DFT results

Within r²SCAN-D4//PBE0-D3(BJ), the gas-phase reaction BiPh3 + HF → BiPh2F + C6H6 (remark: not checked against measurements; the barrier from the reactants' complex may be much higher) is found to have an enthalpy of activation, ΔH‡, at T = 298 K for a single step, with separated reactants as the zero of enthalpy of 47.1 kJ mol⁻¹.

Within ωB97M(2)//PBE0-D3(BJ), the gas-phase reaction In(nPr)Cl2 → InHCl2 + propene (remark: not checked against measurements) is found to have a H_TS − H_reactants at 298 K, single step of 189.6 kJ mol⁻¹.

Within ωB97M-V//PBE0-D3(BJ), the gas-phase reaction PdCp(allyl) + HF → Pd(allyl)F + CpH (remark: not checked against measurements; the saddle lies below the separated products; the barrier from the reactants' complex may be much higher) is found to have an enthalpy of activation, ΔH‡, at T = 298 K for a single step, with separated reactants as the zero of enthalpy of 40.2 kJ mol⁻¹, a one-step Gibbs free energy barrier at 298 K and 1 bar relative to the separated reactants of 82 kJ mol⁻¹, a one-step Gibbs free energy barrier at 500 K and 1 bar relative to the separated reactants of 111 kJ mol⁻¹ and a one-step Gibbs free energy barrier at 700 K and 1 bar relative to the separated reactants of 140 kJ mol⁻¹.

the gas-phase reaction HfCp2(OiPr)2 → HfCp2(OH)(OiPr) + propene was studied in r²SCAN-D4//PBE0-D3(BJ) (remark: not checked against measurements), where its H_TS − H_reactants at 298 K, single step equals 244.5 kJ mol⁻¹.

Within ωB97M-V//ωB97X-D3(BJ), the gas-phase reaction CoCp(CO) + Si(OH)(OSiH3)3 → CoH(OSi(OSiH3)3)Cp(CO) (second reactant: a molecular model of a lone silanol; surface modeled: silica) (remark: not checked against measurements) is found to have an activation enthalpy ΔH‡ at 298 K for the triplet pathway from isolated reactants of 107.7 kJ mol⁻¹.

the gas-phase reaction Ga(iPr)3 → GaH(iPr)2 + propene was studied in CCSD(T)//PBE0-D3(BJ) (remark: the same calculation in ωB97M-V missed its lab check), where its H_TS − H_reactants at 298 K, single step equals 134.4 kJ mol⁻¹.

Within ωB97M-V//PBE0-D3(BJ), the gas-phase reaction SiMe3(NEt2) + HF → SiMe2F(NEt2) + CH4 (remark: not checked against measurements; the barrier from the reactants' complex may be much higher) is found to have an enthalpy of activation, ΔH‡, at T = 298 K for a single step, with separated reactants as the zero of enthalpy of 127.2 kJ mol⁻¹, a one-step Gibbs free energy barrier at 298 K and 1 bar relative to the separated reactants of 175 kJ mol⁻¹, a one-step Gibbs free energy barrier at 500 K and 1 bar relative to the separated reactants of 208 kJ mol⁻¹ and a one-step Gibbs free energy barrier at 700 K and 1 bar relative to the separated reactants of 240 kJ mol⁻¹.

Within ωB97M-V//PBE0-D3(BJ), the gas-phase reaction SeH(NiPr2) → SeH(NHiPr) + propene (remark: not checked against measurements) is found to have a H_TS − H_reactants at 298 K, single step of 273.4 kJ mol⁻¹, a G_TS − G_reactants at 298 K and 1 bar, single step of 273 kJ mol⁻¹, a G_TS − G_reactants at 500 K and 1 bar, single step of 272 kJ mol⁻¹ and a G_TS − G_reactants at 700 K and 1 bar, single step of 271 kJ mol⁻¹.

Within r²SCAN-D4//ωB97X-D3(BJ), the exchange reaction WF6(g) + SiH2Cl2(g) → WHF5(g) + SiHCl2F(g) (remark: not checked against measurements) is found to have a H(TS) − H(separated reactants) at 298 K on the singlet (S = 0) surface of 94.7 kJ mol⁻¹.

the gas-phase reaction AlMe2Cl + HF → AlMe2F + HCl was studied in ωB97M(2)//PBE0-D3(BJ) (remark: not checked against measurements; the saddle lies below the separated products; the reactants first form a complex; the barrier from the reactants' complex may be much higher), where its enthalpy of activation, ΔH‡, at T = 298 K for a single step, with separated reactants as the zero of enthalpy equals -34.0 kJ mol⁻¹.

Within PBE0-D3(BJ)//ωB97X-D3(BJ), the gas-phase reaction Mo(MeCp)(CO)(NO) + Si(OH)2(OSiH3)2 → MoH(OSi(OH)(OSiH3)2)(MeCp)(CO)(NO) (second reactant: a molecular model of a geminal silanol; surface modeled: silica) (remark: not checked against measurements) is found to have a H(TS) − H(separated reactants) at 298 K on the singlet (S = 0) surface of -40.2 kJ mol⁻¹.

Within optB88-vdW//PBE0-D3(BJ), the gas-phase reaction SiH3N(C(CH3)(NCH3))(CH3) → SiHN(C(CH3)(NCH3))(CH3) + H2 (remark: the same calculation in ωB97M-V missed its lab check on main-group barriers) is found to have a transition-state enthalpy relative to reactants at 298 K, one step of 209.8 kJ mol⁻¹.

the gas-phase reaction Ru(EtCp)Et(CO)2 + H2 → Ru(EtCp)H(CO)2 + C2H6 was studied in CCSD(T)//PBE0-D3(BJ) (remark: not checked against measurements; oxidative addition wasn't searched), where its enthalpy of activation, ΔH‡, at T = 298 K for a single step, with separated reactants as the zero of enthalpy equals 204.1 kJ mol⁻¹.

Within CCSD(T)//PBE0-D3(BJ), the gas-phase reaction Al(NEtMe)3 → AlH(NEtMe)2 + MeN=CHMe (remark: not checked against measurements) is found to have a H_TS − H_reactants at 298 K, single step of 162.8 kJ mol⁻¹.

Within CCSD(T)//PBE0-D3(BJ), the gas-phase reaction ZnCl(NiPr2) → ZnCl(NHiPr) + propene (remark: not checked against measurements) is found to have a H_TS − H_reactants at 298 K, single step of 265.2 kJ mol⁻¹.

the gas-phase reaction Zr(NMe2)4 + H2O → Zr(NMe2)3(OH) + HNMe2 was studied in ωB97M-V//PBE0-D3(BJ) (remark: not checked against measurements; the reactants first form a complex; the barrier from the reactants' complex may be much higher), where its enthalpy of activation, ΔH‡, at T = 298 K for a single step, with separated reactants as the zero of enthalpy equals -29.7 kJ mol⁻¹, its one-step Gibbs free energy barrier at 298 K and 1 bar relative to the separated reactants equals 18 kJ mol⁻¹, its one-step Gibbs free energy barrier at 500 K and 1 bar relative to the separated reactants equals 49 kJ mol⁻¹ and its one-step Gibbs free energy barrier at 700 K and 1 bar relative to the separated reactants equals 80 kJ mol⁻¹.

Within PBE0-D3(BJ)//ωB97X-D3(BJ), the gas-phase protolysis CoCp2 + HCl → CoCpCl + CpH (remark: the same calculation in ωB97M-V missed its lab check on activation energies; a lower saddle may exist) is found to have an enthalpic barrier at 298 K from infinitely separated reactants along the doublet reaction path of 91.3 kJ mol⁻¹.

Within CCSD(T)//PBE0-D3(BJ), the gas-phase reaction Zr(nBu)Cl3 → ZrHCl3 + C4H8 (C4H8: 1-butene) (remark: not checked against measurements; the saddle lies below the separated products) is found to have a H_TS − H_reactants at 298 K, single step of 107.7 kJ mol⁻¹.

the gas-phase reaction cyclo[CH(SiI3)CHCHCHCH] → cyclo[CHCHCHCHCHI] + SiI2 was studied in optB88-vdW//PBE0-D3(BJ) (remark: the same calculation in ωB97M-V missed its lab check on main-group barriers; the saddle lies below the separated products), where its transition-state enthalpy relative to reactants at 298 K, one step equals 215.0 kJ mol⁻¹.

the gas-phase reaction SiCl3(CH2CH2CH3) + Si(OCH3)(OSiH3)3 → Si(OSiH3)3(OSiCl2(CH2CH2CH3)) + CH3Cl (second reactant: a molecular model of a methoxy group; surface modeled: silica) was studied in PBE0-D3(BJ)//ωB97X-D3(BJ) (remark: not checked against measurements), where its H(TS) − H(separated reactants) at 298 K on the singlet (S = 0) surface equals 227.5 kJ mol⁻¹.

Within CCSD(T)//PBE0-D3(BJ), the gas-phase reaction ZnH(SH) → Zn + H2S (remark: not checked against measurements) is found to have a H_TS − H_reactants at 298 K, single step of 266.9 kJ mol⁻¹.

the gas-phase reaction Be(OEt)2 → BeH(OEt) + MeCHO was studied in r²SCAN-D4//PBE0-D3(BJ) (remark: not checked against measurements; the saddle lies below the separated products), where its H_TS − H_reactants at 298 K, single step equals 175.1 kJ mol⁻¹.

the gas-phase reaction V(NEtMe)4 → V(NHMe)(NEtMe)3 + C2H4 was studied in r²SCAN-D4//PBE0-D3(BJ) (remark: not checked against measurements), where its H_TS − H_reactants at 298 K, single step equals 253.5 kJ mol⁻¹.

Within PBE0-D3(BJ)//ωB97M-V, the gas-phase reaction SiH3(SiMe3) → SiH2 + SiHMe3 (remark: the same calculation in ωB97M-V missed its lab check; the saddle lies below the separated products) is found to have a H_TS − H_reactants at 298 K, single step of 154.5 kJ mol⁻¹.